Task: estimate the harmonic transition-state theory on r²SCAN+rVV10//rev-vdW-DF2 result for the bond-breaking step MoOCl4* → MoCl4* + oxygen adatom on molybdenum (110) with a preadsorbed CH3 density of 7.1 nm⁻² (in-plane cell area 1.12 nm²) (remark: the same calculation in rev-vdW-DF2 missed its lab check on clean surfaces' barriers; the layer rearranges into a higher form than its reference, and a lower one may exist; the barrier may be too high, as the path starts above the reactants' lowest state; may be too fast, as any rise to the separated fragments isn't counted).
Answer: log10 of the rate constant of the forward reaction in s⁻¹ at 200 °C 3.8, log10 of the rate constant of the forward reaction in s⁻¹ at 300 °C 5.3 and log10 of the rate constant of the forward reaction in s⁻¹ at 400 °C 6.4

Task: estimate the harmonic transition-state theory on r²SCAN+rVV10//rev-vdW-DF2 result for the reaction Ti(NH3)Br3* → Ti(NH2)Br3* + H* on N/Ti-terminated TiN(100) (remark: the same calculation in rev-vdW-DF2 missed its lab check on barriers).
Answer: log10 of the rate constant of the forward reaction in s⁻¹ at 200 °C 7.3, log10 of the rate constant of the forward reaction in s⁻¹ at 300 °C 8.1, log10 of the rate constant of the forward reaction in s⁻¹ at 400 °C 8.7 and base-10 logarithm of the per-site reverse rate constant in s⁻¹ at 300 °C and unit coverages 1.3

Task: estimate the harmonic transition-state theory on rev-vdW-DF2 result for RuCl2(CO)* dissociation into RuCl2* and CO* on Ru(0001) (remark: this method missed its lab check on barriers).
Answer: log10 of the rate constant of the forward reaction in s⁻¹ at 200 °C 11.1, log10 of the rate constant of the forward reaction in s⁻¹ at 300 °C 11.4, log10 of the rate constant of the forward reaction in s⁻¹ at 400 °C 11.7 and base-10 logarithm of the per-site reverse rate constant in s⁻¹ at 300 °C and unit coverages 7.8

Task: estimate the harmonic transition-state theory on rev-vdW-DF2 result for the reaction cyclo[CH(SiI3)CHCHCHCH]* → cyclo[CH(SiI2)CHCHCHCH]* + I* on Si-terminated TaSi2(10-12) (remark: this method missed its lab check on barriers).
Answer: log10 of the rate constant of the forward reaction in s⁻¹ at 200 °C 4.1, log10 of the rate constant of the forward reaction in s⁻¹ at 300 °C 5.6, log10 of the rate constant of the forward reaction in s⁻¹ at 400 °C 6.7 and log10 of the reaction probability per incident gas molecule at 300 °C -1.9

Q: What does harmonic transition-state theory on RPBE//rev-vdW-DF2 give for Zn(C2H5)2_ads + IrF6_ads → Zn(C2H5)2F_ads + IrF5_ads over Ir(111) (remark: the path may rise further; only an estimate, as no saddle converged; a reactant or product has no intact minimum)?
A: The log10 of the forward rate constant in s⁻¹ at 200 °C, per site at unit coverages is 2.2, the log10 of the forward rate constant in s⁻¹ at 300 °C, per site at unit coverages is 4.0 and the log10 of the forward rate constant in s⁻¹ at 400 °C, per site at unit coverages is 5.3.

Q: What does harmonic transition-state theory on rev-vdW-DF2 give for MoOI2(ads) → MoOI(ads) + I(ads) on Si-terminated Mo3Si(110) (remark: this method missed its lab check on barriers)?
A: The log10 of the rate constant of the forward reaction in s⁻¹ at 200 °C is 9.6, the log10 of the rate constant of the forward reaction in s⁻¹ at 300 °C is 10.1, the log10 of the rate constant of the forward reaction in s⁻¹ at 400 °C is 10.4 and the base-10 logarithm of the per-site reverse rate constant in s⁻¹ at 300 °C and unit coverages is 12.0.

Task: estimate the harmonic transition-state theory on r²SCAN+rVV10//rev-vdW-DF2 result for CH3N(a) → CH3(a) + N(a) on the W(110) facet (remark: the same calculation in rev-vdW-DF2 missed its lab check on barriers).
Answer: log10 of the rate constant of the forward reaction in s⁻¹ at 200 °C -3.5, log10 of the rate constant of the forward reaction in s⁻¹ at 300 °C -0.5, log10 of the rate constant of the forward reaction in s⁻¹ at 400 °C 1.6 and base-10 logarithm of the per-site reverse rate constant in s⁻¹ at 300 °C and unit coverages -7.8

Task: estimate the harmonic transition-state theory on r²SCAN+rVV10//rev-vdW-DF2 result for the reaction Al(N(CH3)2)2(Cp)* → Al(N(CH3)2)2* + (Cp)* on Al-terminated γ-TiAl(110) (remark: the same calculation in rev-vdW-DF2 missed its lab check on barriers; the slab's lower magnetic state isn't used).
Answer: log10 of the rate constant of the forward reaction in s⁻¹ at 200 °C 9.6, log10 of the rate constant of the forward reaction in s⁻¹ at 300 °C 10.2, log10 of the rate constant of the forward reaction in s⁻¹ at 400 °C 10.6, base-10 logarithm of the per-site reverse rate constant in s⁻¹ at 300 °C and unit coverages 6.4 and log10 of the reaction probability per incident gas molecule at 300 °C 0.0